Computed values

| Crystal | System | Method | Average distance between the defect O atom and 2 neighboring Al atoms [Å] | net spin magnetic moment [μB] |
|---|---|---|---|---|
| wurtzite AlN | pair made of a substitutional O impurity at the N site and a substitutional Sc impurity at the Al site, charge -1, Cs symmetry | r²SCAN | 1.776 | 0 |